Q: What does r2SCAN meta-GGA give for TiW2Mo4Al (space group R3m) (-2% uniaxial strain along [0001])?
A: The density of electronic states g(E) within roughly 0.4 eV on either side of the Fermi level is 0.777 states/eV per atom, the strain-induced change in total energy is 5.743 meV atom⁻¹ and the uniaxial stress (tension positive) is -5.846 GPa.

Task: estimate the HISS result for orthorhombic Ti2Ag (space group Fmmm).
Answer: density of electronic states g(E) within roughly 0.4 eV on either side of the Fermi level 0.400 states/eV per atom

Task: estimate the DFT (PBEsol) result for orthorhombic TaNb5P6 (space group Amm2).
Answer: density of electronic states g(E) within roughly 0.4 eV on either side of the Fermi level 0.323 states/eV per atom

Task: estimate the PBEsol+SOC result for hexagonal Y5Zn3 (space group P63/mcm).
Answer: density of electronic states g(E) within roughly 0.4 eV on either side of the Fermi level 1.437 states/eV per atom

Task: estimate the r2SCAN meta-GGA result for ScTiCu4In2 (space group P4/mmm) (P4/mmm order with 33% unlike pairs).
Answer: density of electronic states g(E) within roughly 0.4 eV on either side of the Fermi level 0.592 states/eV per atom and total energy minus that of the P4/mmm configuration in which 100% of pairs are unlike 172.3 meV atom⁻¹

Q: What does DFT (PBEsol) give for CeIr3 (space group R-3m)?
A: The density of electronic states g(E) within roughly 0.4 eV on either side of the Fermi level is 1.498 states/eV per atom.

Task: estimate the BEEF-vdW result for monoclinic Zr4HfTaMo2C8 (space group C2/m) (+1% isotropic strain within the (001) plane).
Answer: density of electronic states g(E) within roughly 0.4 eV on either side of the Fermi level 0.358 states/eV per atom

Task: estimate the DFT (PBEsol) result for monoclinic FeCo6Pt7 (space group C2/m).
Answer: density of electronic states g(E) within roughly 0.4 eV on either side of the Fermi level 1.131 states/eV per atom, degree of spin polarisation around EF -51.89 % and maximum local spin moment 2.914 μB

Q: What does r2SCAN meta-GGA give for orthorhombic SrCd2YTe4 (space group Imma) (Imma site ordering, fraction of unlike pairs = 46%) (remark: doubtful: the average over energy may be far from the value at the Fermi level itself, and can even change the other way)?
A: The density of electronic states g(E) within roughly 0.4 eV on either side of the Fermi level is 0.378 states/eV per atom.

Task: estimate the HSE06 hybrid DFT result for trigonal Nb2MoReSe8 (space group P3m1) (-3% biaxial strain parallel to (0001), zero out-of-plane strain).
Answer: density of electronic states g(E) within roughly 0.4 eV on either side of the Fermi level 0.458 states/eV per atom

Q: What does PBEsol+SOC give for Sb2AsTe (space group C2/m) (P2/m order with 50% unlike pairs) (remark: doubtful: a label or description may not fit the structure that was computed)?
A: The density of electronic states g(E) within roughly 0.4 eV on either side of the Fermi level is 0.564 states/eV per atom.

Task: estimate the r2SCAN+D3(BJ) result for 4Hb-tantalum diselenide (space group P63/mmc) ([11-20] axis strained uniaxially by -2.4%).
Answer: density of electronic states g(E) within roughly 0.4 eV on either side of the Fermi level 0.520 states/eV per atom, strain-induced change in total energy 6.221 meV atom⁻¹ and uniaxial stress (tension positive) -3.636 GPa